Calculated properties

r²SCAN run on Hf₈C₃N₄ (space group C2/m, monoclinic) finished: g(EF) = 0.18 per eV per atom
r²SCAN run on Y2Pt9Ge (space group P4/mmm) finished: reflectivity at 450 nm = 61 %, reflectivity at 550 nm = 55 %, reflectivity at 633 nm = 54 %, reflectivity at 650 nm = 54 %
r²SCAN run on SrCu2F8 (space group I422) finished: band gap pressure coefficient = -2.3 meV/GPa, calculated dE_g/d ln V = 0.07 eV, calculated direct-gap volume deformation potential aV = -0.09 eV, B = 31.4 GPa
r2SCAN + spin-orbit coupling run on Li₂GeV₂SiO₁₀ (space group Pm, monoclinic) finished: SOC-induced valence-band spin splitting = 0.00 meV, CB spin splitting = 0.00 meV
HSE06 run on Dy2NiMnO6 (space group P21/c) (remark: 4f moments left out) finished: largest sphere-integrated Mn moment magnitude = 2.70 μ_B, largest sphere-integrated Ni moment magnitude = 1.67 μ_B
r2SCAN + spin-orbit coupling run on C₆H₁₂ClNO₃ (space group P2₁, monoclinic) finished: SOC-induced valence-band spin splitting = 0.00 meV, CB spin splitting = 0.00 meV
r²SCAN run on Ba₂IrZn (space group Amm2, orthorhombic) finished: plasma energy = 3.21 eV, r.m.s. Fermi speed = 4.48 ×10⁵ m/s, λ × ρ0 = 22.7 ×10⁻¹⁶ Ω m², lowest plasma frequency ωp = 1.99 eV, plasma frequency along the direction where it is highest = 4.30 eV, product of resistivity and electron mean free path along the most favourable axis = 13.6 ×10⁻¹⁶ Ω m²
r²SCAN run on Y₅Pd₂Sb (space group I4/mcm, tetragonal) finished: reflectivity at 450 nm = 31 %, reflectivity at 550 nm = 47 %, reflectivity at 633 nm = 54 %, reflectivity at 650 nm = 55 %